DFT results

(101) face of alpha-cristobalite SiO2 carrying 4.9 hydroxyls per square nanometre as single silanols, F atom (in F4HO2W; bonded to W; accepting 2 H bonds from O; one of 4 alike) of the adsorbed product of the step O-WF5* + H2O2 → O-WF4(OOH)* + HF (earlier: WF6 binds at O-H and loses F as HF), surface coverage 0.61 nm⁻²
functional: r2SCAN ΔSCF on r2SCAN+rVV10 geometries
remark: not checked against measurements; the product may have lower forms
F 1s XPS chemical shift referenced to the F atom bonded to W in the free WF6 molecule: -2.03 eV
F 1s BE shift, initial-state part (reference: F bonded to W in gas-phase WF6): -1.22 eV
final-state contribution to the F 1s core-level shift relative to F bonded to W in gas-phase WF6: -0.81 eV

p(2×2) asymmetric-dimer reconstruction of clean Si(100), F atom (bonded to S; one of 4 alike) of intact adsorbed SF4, surface coverage 0.85 nm⁻²
functional: r2SCAN ΔSCF on r2SCAN+rVV10 geometries
remark: not checked against measurements; at best metastable, as a reacted form is lower
F 1s core-level shift vs. the mean of the 4 F atoms bonded to S in gas-phase SF4: -4.20 eV
initial-state contribution to the F 1s core-level shift relative to F bonded to S in gaseous SF4, a mean over 4 such atoms: -1.29 eV
final-state relaxation contribution to the F 1s core-level binding-energy shift vs. gaseous SF4 (F bonded to S, mean over 4 such atoms): -2.91 eV

bare Al(111) slab, F atom (in F5W; bonded to W; F-W 1.90 Å) of the adsorbed product of the step WF6 → WF5* + F*, surface coverage 0.91 nm⁻²
functional: RPBE ΔSCF on r2SCAN+rVV10 geometries
remark: not checked against measurements; the product may have lower forms
BE(F 1s) + Φ(adsorbate-free surface) − BE(F 1s, F bonded to W in WF6 gas): -5.93 eV

pristine β-Si3N4(0001), F atom (in C2F2; bonded to C; F-C 1.35 Å) of reacted hexafluorobutadiene (split into C2F3 (on N and Si), C2F2 (on N and Si) and F (on Si)), surface coverage 0.67 nm⁻²
functional: PBEsol ΔSCF on r2SCAN+rVV10 geometries
remark: not checked against measurements; the surface is metastable, as it has a lower form; other products may be lower
gas-phase-referenced F 1s CLS (C4F6, F bonded to C, F–C 1.35 Å): -1.59 eV

clean NiAl(110), F atom (bonded to 2 Al of the surface) of reacted ClF3 (split into Cl (on Al and Ni) and 3 × F (on Al)), surface coverage 1.08 nm⁻²
functional: r2SCAN ΔSCF on r2SCAN+rVV10 geometries
remark: not checked against measurements; other products may be lower
ΔEB(F 1s) + Φ(adsorbate-free surface), relative to the average over 3 F bonded to Cl in gaseous ClF3: -3.00 eV
initial-state part of the F 1s shift (relative to F bonded to Cl in gaseous ClF3, a mean over 3 such atoms, after adding the adsorbate-free surface's work function): -0.87 eV
final-state (screening) part of the F 1s shift (relative to F bonded to Cl in gaseous ClF3, a mean over 3 such atoms, after adding the adsorbate-free surface's work function): -2.13 eV

a-HfO2 (6.7 OH/nm²), F atom (in CHF2; bonded to C, and to Hf of the surface) of reacted CF2 (turned into CHF2 (with H from the slab, on Hf and O)), surface coverage 0.84 nm⁻²
functional: r2SCAN ΔSCF on r2SCAN+rVV10 geometries
remark: not checked against measurements; one small patch, and a learned potential made the glass; other products may be lower
F 1s XPS chemical shift referenced to the F atom bonded to C in the free CF2 molecule: -4.58 eV
F 1s BE shift, initial-state part (reference: F bonded to C in gas-phase CF2): -2.49 eV
final-state contribution to the F 1s core-level shift relative to F bonded to C in gas-phase CF2: -2.09 eV

bare MgO(100), F atom (bonded to 2 Mg of the surface) of reacted XeF2 (split into Xe (with no bond to the surface) and 2 × F (on Mg)), coverage 0.71 per nm²
functional: PBEsol ΔSCF on r2SCAN+rVV10 geometries
remark: not checked against measurements; other products may be lower
F 1s XPS chemical shift referenced to the F atom bonded to Xe in the free XeF2 molecule: -3.68 eV

monoclinic zirconium oxide, defect pair of F at an interstitial site and Nb incorporated on the Zr sublattice (F_i–Nb_Zr), charge 0, atom: F with 4 Zr at 2.15 to 2.74 Å and 7 O at 2.30 to 2.73 Å, part of the defect
functional: HSE06 ΔSCF on r2SCAN geometries
remark: such values missed their lab check, which had only other elements
F 1s core-level binding energy shift relative to substitutional F on the O site in charge state +1: -2.05 eV

O(2×2)/Ru(0001) surface with hcp-site O at 1/4 ML coverage, F atom (in F3S; bonded to S; one of 3 alike) of reacted SF4 (split into F3S (on Ru) and F (on Ru)), surface coverage 0.99 nm⁻²
functional: r2SCAN ΔSCF on r2SCAN+rVV10 geometries
remark: not checked against measurements; other products may be lower
ΔEB(F 1s) + Φ(adsorbate-free surface), relative to the average over 4 F bonded to S in gaseous SF4: -2.64 eV
initial-state part of the F 1s shift (relative to F bonded to S in gaseous SF4, a mean over 4 such atoms, after adding the adsorbate-free surface's work function): 0.52 eV
final-state (screening) part of the F 1s shift (relative to F bonded to S in gaseous SF4, a mean over 4 such atoms, after adding the adsorbate-free surface's work function): -3.16 eV

a-Al2O3 (7.2 OH/nm²), F atom (bonded to C; one of 6 alike) of intact adsorbed hexafluoroacetylacetone (enol), surface coverage 0.90 nm⁻²
functional: HSE06 ΔSCF on r2SCAN+rVV10 geometries
remark: not checked against measurements; one small patch, and a learned potential made the glass; the surface is metastable, as it has a lower form
F 1s binding energy shift with respect to F bonded to C in Hhfac vapor, average of 6 like atoms: -0.78 eV

Si0.5Ge0.5(100) surface with OH bound to the Si atom and H to the Ge atom of each dimer, on alternating sides of the row, F atom (bonded to B; one of 3 alike) of intact adsorbed BF3, surface coverage 0.82 nm⁻²
functional: PBEsol ΔSCF on r2SCAN+rVV10 geometries
remark: not checked against measurements; one random arrangement of the alloy
F 1s XPS chemical shift referenced to the F atom bonded to B in the free BF3 molecule: -4.20 eV

alpha-calcium fluoride, defect pair of the F self-interstitial and La incorporated on the Ca sublattice (F_i–La_Ca), charge 0, atom: F with 1 La at 2.42 Å, 8 F at 2.46 to 2.57 Å and 5 Ca at 2.67 to 2.80 Å, part of the defect
functional: PBEsol ΔSCF on r2SCAN geometries
remark: such values missed their lab check, which had only other elements
F 1s BE shift vs. pristine crystal: -1.26 eV

rutile titania [P4_2/mnm], defect pair of F incorporated on the O sublattice and Al incorporated on the Ti sublattice (F_O–Al_Ti), charge 0, atom: F with 1 Al at 1.91 Å, 2 Ti at 2.16 to 2.18 Å and 1 O at 2.47 Å, part of the defect
functional: HSE06 ΔSCF on r2SCAN geometries
remark: such values missed their lab check, which had only other elements
F 1s core-level binding energy shift relative to substitutional F on the O site in charge state +1: 0.17 eV

NH-terminated TiN(111) (1 ML of NH on the sites of the next N layer), F atom (in F5W; bonded to W) of the adsorbed product of the step N-H* + WF6 → N-WF5* + HF, surface coverage 1.08 nm⁻²
functional: PBEsol ΔSCF on r2SCAN+rVV10 geometries
remark: not checked against measurements; an idealized termination; the product may have lower forms; a charge-transfer final state, so the main line may lie higher
BE(F 1s) + Φ(adsorbate-free surface) − BE(F 1s, F bonded to W in WF6 gas): -7.08 eV

bare a-InGaZnO4, F atom (in C5HF6O2; bonded to C; one of 6 alike) of reacted hexafluoroacetylacetone (enol) (split into C5HF6O2 (on In and Zn) and H (on O)), surface coverage 0.86 nm⁻²
functional: PBEsol ΔSCF on r2SCAN+rVV10 geometries
remark: not checked against measurements; one small patch, and a learned potential made the glass; other products may be lower
F 1s binding energy shift with respect to F bonded to C in Hhfac vapor, average of 6 like atoms: -0.84 eV

bare β-Ga2O3(010), F atom (in C4F5; bonded to C; F-C 1.39 Å; one of 4 alike) of reacted hexafluorobutadiene (split into F (on Ga) and C4F5 (on Ga and O)), coverage 0.73 per nm²
functional: HSE06 ΔSCF on r2SCAN+rVV10 geometries
remark: not checked against measurements; the surface is metastable, as it has a lower form; other products may be lower
core-level F 1s binding-energy shift (relative to F bonded to C in gaseous C4F6, a weighted mean over 6 such atoms): -2.52 eV

bare GaAs(110), F atom (in F3S, which has no bond to the surface; bonded to S; F-S 1.57 Å; one of 2 alike) of reacted SF6 (split into F3S (with no bond to the surface) and 3 × F (on Ga)), coverage 0.74 per nm²
functional: HSE06 ΔSCF on r2SCAN+rVV10 geometries
remark: not checked against measurements; other products may be lower; less sure, as electrons probably drifted into a level that the hole pulls down
F 1s XPS chemical shift referenced to the F atom bonded to S in the free SF6 molecule: -1.72 eV

clean h-La2O3(0001) surface, F atom (in F4S; bonded to S; F-S 1.63 Å) of reacted SF6 (split into F4S (on La) and 2 × F (on La)), surface coverage 0.83 nm⁻²
functional: PBEsol ΔSCF on r2SCAN+rVV10 geometries
remark: not checked against measurements; other products may be lower; a little less sure, as it converged slowly
F 1s XPS chemical shift referenced to the F atom bonded to S in the free SF6 molecule: -3.17 eV

zirconium orthosilicate (ZrSiO4) [I4_1/amd], defect pair of an O-site vacancy and F incorporated on the O sublattice (V_O–F_O), charge -1, atom: F with 2 Zr at 2.09 to 2.28 Å, 1 O at 2.42 Å and 1 Si at 2.42 Å, part of the defect
functional: PBEsol ΔSCF on r2SCAN geometries
remark: such values missed their lab check, which had only other elements
F 1s core-level binding energy shift relative to substitutional F on the O site in charge state +1: -3.34 eV